According to r2SCAN, monoclinic hafnium zirconate (P21/c) has a ΔE_f of -3.72 eV per atom.
At the r2SCAN level, MgNbO3 (P-1) (no spin) shows a ΔE_f of -2.84 eV per atom.
At the r2SCAN+rVV10 level, Sr6Ca2As2Te5 (R-3m) shows a ΔE_f of -1.82 eV per atom.
According to r2SCAN+rVV10, monoclinic CsNaBiS2 (Pc) has a ΔE_f of -0.96 eV per atom.
At the r2SCAN level, MnIr4 (I4/m) shows a ΔE_f of -0.19 eV per atom.
According to r2SCAN, CsBa2Ta2O6(BO3) (Pmc21) has a ΔE_f of -3.01 eV per atom.
At the r2SCAN level, orthorhombic LaSc3HfGeN3 (Cmcm) shows a ΔE_f of -1.68 eV per atom.
According to r2SCAN, MgRhSn2 (Cmcm) has a ΔE_f of -0.40 eV per atom.
According to HSE06, triclinic BiMn3(IO3)(SeO3)7 (P1) has a ΔE_f of -0.91 eV per atom.
At the HSE06 level, cubic bismuth sesquioxide (Pa-3) (spin-unpolarized) shows a ΔE_f of -1.09 eV per atom. As measured, Bi2O3 (P21/c) has a formation enthalpy of -573.9 kJ/mol.
According to r2SCAN, Au3Ti6N4 (P3m1) has a ΔE_f of -1.30 eV per atom.
According to r2SCAN+rVV10, Ba7Ag8C32 (Pmmm) has a ΔE_f of -0.12 eV per atom.
At the r2SCAN+U+rVV10 level, triclinic Cu9O8(O2) (P-1) shows a ΔE_f of -0.70 eV per atom.
According to HSE06, cubic trizinc dinitride (Ia-3) has a ΔE_f of 0.06 eV per atom. In the lab, it shows a formation enthalpy of -22.2 kJ/mol, or -0.046 eV/atom (cubic D5_3 type, 298 K).
According to r2SCAN, orthorhombic Ca5Bi2O2 (Imma) has a ΔE_f of -1.99 eV per atom.
At the r2SCAN level, Co3GaSn2 (P6/mmm) shows a ΔE_f of 0.01 eV per atom.